Computed values

We ran r2SCAN ΔSCF on r2SCAN+rVV10 geometries on a surface Cu atom (bonded to H and 9 Cu, and to Si of the adsorbate; 0.1 Å above the adsorbate-free surface's top heavy atom; one of 2 alike) beside reacted Si2H6 (split into 2 × SiH3 (on Cu)) on adsorbate-free Cu (111) facet (adsorbate coverage of 1.14 per nm²) (remark: its lab check passed, but had no case like this; other products may be lower) and found that its EB(Cu 2p3/2) (EF = 0, calibrated to one experimental line) is 933.01 eV, its ΔEB(Cu 2p3/2) relative to the substrate line is 0.21 eV, its Cu 2p3/2 XPS shift due to initial-state effects, measured from the substrate's own peak is 0.27 eV and its Cu 2p3/2 final-state shift vs. the substrate line is -0.06 eV.